Calculated properties

Within PBEsol ΔSCF on r2SCAN+rVV10 geometries, a C atom (in C11H24N3Zr; bonded to H, 2 C and Zr; one of 5 alike) of reacted ZrCp(NMe2)3 (turned into C11H24N3Zr (with H from the slab, on O)) on SiO2 (amorphous, 4.1 surface OH per nm²) (at a coverage of 0.69/nm²) (remark: its lab check passed, but had no case like this; one small patch, and a learned potential made the glass; the surface is metastable, as it has a lower form; other products may be lower) is found to have a binding energy E_b of the carbon 1s level with respect to the vacuum level of the surface without adsorbates (calibrated to one measured line) of 289.78 eV. An O vacancy (charge +1; the missing O was bonded to 2 Ga and 1 Zn; nearest metals Ga at 1.8 Å, Ga at 1.9 Å, Zn at 2.1 Å, Ga at 3.2 Å and In at 3.5 Å) in amorphous mixed oxide of indium, gallium and zinc in the atomic proportions 10:1:1 was studied in LAK on r2SCAN geometries (remark: not checked against measurements; a learned potential made the glass; it may ionize in a larger cell; this form is never the stable one in HSE06), where its second-moment width √M_2 of the full In, Ga and H ESR hyperfine envelope equals 43.4 mT, its square root of the second central moment of the full EPR spectrum due to In, Ga and H hyperfine interactions without the nucleus contributing most equals 32.8 mT and its PR_spin (fraction of cell, ≈180 atoms) equals 0.065. CH2CH on CH3C/Ir(111) at a precoverage of 3.9 CH3C/nm² (surface cell area 1.03 nm²) was studied in r2SCAN+rVV10//rev-vdW-DF2 (remark: the same calculation in rev-vdW-DF2 missed its lab check on clean surfaces), where its formation energy relative to CH4(g) and H2(g) equals 1.64 eV. Within PBEsol on r2SCAN+rVV10 geometries, a freestanding HfO2 membrane with (001) faces and 8 cation layers, derived from the monoclinic P21/c polymorph (after adsorption of 2 H2O per 26 Å² on each of the two surfaces) (remark: not checked against measurements) is found to have an energy measured from the monoclinic (P21/c) bulk and a reservoir of free H2O at 0 K of -29.3 meV per cation.